formula & symmetry & theory & remark & formation energy per atom [eV per atom] & expt. \\
\hline
tetragonal ordered Sn$_{0.75}$Ge$_{0.25}$ & I-42d & SevenNet-0 (machine-learned potential) & - & 0.08 & - \\
cubic ZnCu$_{4}$In & F-43m & DFT (PBEsol) & - & 0.00 & - \\
tetragonal Au$_{3}$Cu & I4/mmm & hybrid DFT (HSE06) & - & -0.04 & Au3Cu (phase not stated): formation enthalpy -16.1 kJ/mol (298 K) \\
MgCd2HgS4 & I-42m & DFT (r2SCAN) & - & -0.86 & - \\
ZrV2Se4Te2 & P3m1 & rev-vdW-DF2 & - & -0.73 & - \\
Cu2Bi & P63/mmc & DFT (PBEsol) & - & 0.35 & - \\
Ni2Cu3Pt3Al2 & Pm & DFT (PBEsol) & - & -0.22 & - \\
tetragonal VPd$_{7}$Ge$_{2}$ & I4/mmm & DFT (PBEsol) & - & -0.39 & - \\
orthorhombic Ta$_{2}$Ir$_{5}$Rh & Amm2 & PET-OMat-S (machine-learned potential) & - & -0.67 & - \\
tetragonal MgAg$_{2}$HfSe$_{4}$ & I-4 & DFT (r2SCAN) & - & -0.91 & - \\
AgCu & P4/mmm & RPA@r²SCAN & doubtful: it includes the strain energy of another functional's geometry & 0.10 & - \\
cubic MgYCu$_{4}$ & F-43m & hybrid DFT (HSE06) & - & -0.24 & - \\